Simulation summary

Task: estimate the HSE06-D3(BJ) on r²SCAN+rVV10 geometries result for the ZrSSe-on-HfSe<sub>2</sub> bilayer, AbC BcA stacked, with the ZrSSe layer ordered S-Zr-Se upward (sites labeled bottom to top, uppercase for anions and lowercase for cations, strained to the same lattice parameter) (remark: not checked against measurements).
Answer: electrostatic potential step Δφ across the slab (vacuum above minus below) -99.9 mV

Task: estimate the optB86b-vdW result for a bilayer of GaSe-type GaInSe2 (Se-In-Ga-Se from the bottom) on SnSe2 midway between AbC AccA and AbC BaaB stacking (sites labeled bottom to top, uppercase for anions and lowercase for cations, strained to the same lattice parameter) (remark: not checked against measurements).
Answer: electrostatic potential step Δφ across the slab (vacuum above minus below) 285.1 mV

Q: What does HSE06-D3(BJ) on r²SCAN+rVV10 geometries give for a bilayer of SnSSe (S-Sn-Se from the bottom) in AbC AbC stacking (stacking listed bottom to top, anions in uppercase) (remark: not checked against measurements)?
A: The electrostatic potential step Δφ across the slab (vacuum above minus below) is 579.7 mV.

Task: estimate the optB86b-vdW result for a bilayer of H-WSeTe (Se-W-Te from the bottom) in AbA BaB stacking (sites lettered from the bottom, anions in capitals) (remark: not checked against measurements).
Answer: electrostatic potential step Δφ across the slab (vacuum above minus below) 1267.7 mV, frequency of the shearing vibration between rigid layers 15.6 cm⁻¹ and rigid-layer breathing mode frequency 25.2 cm⁻¹